Calculated properties

When CoPd$_{3}$ (No. 221) is calculated with PBEsol (remark: doubtful), the average DOS within approximately ±0.2 eV of the Fermi level is 1.569 states/eV per atom and the ⟨v$_{F}$⟩ is 2.326 10⁵ m/s.
When CaPb$_{2}$ (No. 194) (-2% biaxial strain in the (0001) plane) is calculated with PET-OMat-S (machine-learned potential), the cell volume per atom is 31.9 Å³ per atom.
We ran PBEsol on AgCuMn$_{2}$As$_{2}$ (No. 25) and found that its formation enthalpy is 0.05 eV per atom.
We ran HSE06@PBE on ordered Ga$_{0.5}$Al$_{0.5}$As (No. 156) and found that its calculated E$_{g}$^dir is 1.716 eV.
We ran PBEsol on Sc$_{2}$Zn$_{3}$Sb$_{4}$ (No. 215) (at 1 GPa) and found that its lattice parameter along the a axis is 6.287 Å, its density is 5.166 g cm⁻³ and its mean nearest-neighbor separation is 2.714 Å.
We ran PET-OMat-S (machine-learned potential) on Na$_{2}$LiAg$_{2}$F$_{5}$ (No. 44) and found that its cell volume per atom is 13.5 Å³ per atom.
When an isolated sheet of boron nitride is calculated with r2SCAN+D3(BJ), the ionization potential (IP) is 6.03 eV.
We ran PBEsol on zinc metasilicate (No. 72) (+0.75% uniaxial strain along [100]) and found that its conduction-band effective mass is 0.46 m₀.
We ran PET-OMat-S (machine-learned potential) on Mo$_{3}$InSe$_{3}$ (No. 176) (+3% uniaxial strain along [11-20], other dimensions held) and found that its ΔE vs. the undeformed cell is 1.724 meV/atom and its tension-positive uniaxial stress is 0.761 GPa.
We ran SevenNet-0 (machine-learned potential) on Ta$_{3}$Hf$_{2}$CrSb$_{2}$ (No. 6) and found that its formation enthalpy is -0.05 eV per atom.
We ran PBEsol on Cd3Ga2O6 (R3m) (-3% uniaxial strain along [11-20]) and found that its cell volume per atom is 13.2 Å³ per atom.
We ran LDA on Pd$_{3}$Sn (No. 187) (+1.2% biaxial strain in the (0001) plane) and found that its strain along the (0001) plane normal is -1.284 %.